Computed values

With DFT-r2SCAN, we obtain for HfNiPdZn (F-43m) a density of states at the Fermi level with spin-orbit coupling of 0.54 per eV per atom.